Computed values

DFT (r2SCAN) gives the (110) facet of copper zinc silicide (Cu$_{9}$Zn$_{2}$Si$_{2}$) in I-43m, No. 217 a surface energy γ of 1.32 J m⁻². DFT (r2SCAN) predicts that the (0001) facet of BaGa$_{2}$O$_{4}$ (barium gallate) in P-31m, No. 162 has a surface energy γ of 0.85 J m⁻². DFT-PBEsol gives the (131) facet of titanium niobium boride (Ti$_{2}$Nb$_{6}$B) in Cmcm, No. 63 a surface energy γ of 2.40 J m⁻². DFT (r2SCAN) gives the (100) surface of Cu15Si4 in I-43d a surface energy γ of 1.62 J m⁻².